Computed values

1. WN (Pm-3m), He migration by the interstitial mechanism: RPBE on rescaled r²SCAN geometries (remark: not checked against measurements; a lower path may have been missed) classical energy barrier to three-dimensional migration (no ZPE) 4.78 eV, energy barrier to diffusion in 3D with zero-point vibrational energy from r2SCAN 4.74 eV
2. rhodium silicide (Pnma, #62), C hopping between interstitial positions: RPBE on rescaled r²SCAN geometries (remark: not checked against measurements) classical energy barrier to three-dimensional migration (no ZPE) 1.12 eV, energy barrier to diffusion in 3D with zero-point vibrational energy from r2SCAN 1.08 eV
3. Co (Fm-3m), Br migration by the interstitial mechanism, ferromagnetic, on the way Br takes a site of Co and pushes that atom out: r²SCAN on rescaled RPBE geometries (remark: not checked against measurements; the small cell strains the interstitial, raising its energy; the small cell strains the saddle, raising its energy; this functional tends to overestimate metals' moments) classical energy barrier to three-dimensional migration (no ZPE) 0.62 eV, energy barrier to diffusion in 3D with zero-point vibrational energy from RPBE 0.62 eV
4. tantalum (Im-3m, #229), Ar hopping between interstitial positions: r²SCAN+rVV10 on rescaled r²SCAN geometries (remark: not checked against measurements) classical energy barrier to three-dimensional migration (no ZPE) 0.67 eV, energy barrier to diffusion in 3D with zero-point vibrational energy from r2SCAN 0.66 eV
5. zirconium disilicide (Cmcm, #63), Cl hopping between interstitial positions, at the energy minimum Cl displaces one Si atom and sits on its lattice site: r2SCAN (remark: not checked against measurements; reaching this path from the most stable site may cost more) classical energy barrier to three-dimensional migration (no ZPE) 2.48 eV, zero-point-corrected energy barrier to three-dimensional migration 2.49 eV
6. dimolybdenum carbide (Pbcn, #60), Cl hopping between interstitial positions: r²SCAN+rVV10 on rescaled r²SCAN geometries (remark: not checked against measurements; the lowest interstitial has a host atom off its site, which may take a high barrier to reach; in the undisturbed crystal it would dissolve less, bind to vacancies more strongly and perhaps move faster; the small cell strains the saddle, raising its energy; reaching this path from the most stable site may cost more) classical energy barrier to three-dimensional migration (no ZPE) 2.41 eV, energy barrier to diffusion in 3D with zero-point vibrational energy from r2SCAN 2.42 eV
7. MoSi2 (I4/mmm), O migration by the interstitial mechanism: r²SCAN+rVV10 on rescaled r²SCAN geometries (remark: not checked against measurements) classical energy barrier to three-dimensional migration (no ZPE) 0.93 eV, energy barrier to diffusion in 3D with zero-point vibrational energy from r2SCAN 0.90 eV
8. niobium nitride (P-6m2, #187), F hopping between interstitial positions: r2SCAN (remark: not checked against measurements) classical energy barrier to three-dimensional migration (no ZPE) 4.41 eV, zero-point-corrected energy barrier to three-dimensional migration 4.37 eV
9. tantalum disilicide (P6_222, #180), O hopping between interstitial positions: RPBE on rescaled r²SCAN geometries (remark: not checked against measurements; reaching this path from the most stable site may cost more) classical energy barrier to three-dimensional migration (no ZPE) 0.53 eV, energy barrier to diffusion in 3D with zero-point vibrational energy from r2SCAN 0.52 eV
10. MoP (P-6m2), C migration by the interstitial mechanism: r2SCAN (remark: not checked against measurements) classical energy barrier to three-dimensional migration (no ZPE) 1.80 eV, zero-point-corrected energy barrier to three-dimensional migration 1.79 eV
11. tungsten carbide (P-6m2, #187), F hopping between interstitial positions, pathway passes through substitutional F on the C site, with the C atom kicked out: r2SCAN (remark: not checked against measurements; a lower path may have been missed) classical energy barrier to three-dimensional migration (no ZPE) 3.65 eV, zero-point-corrected energy barrier to three-dimensional migration 3.60 eV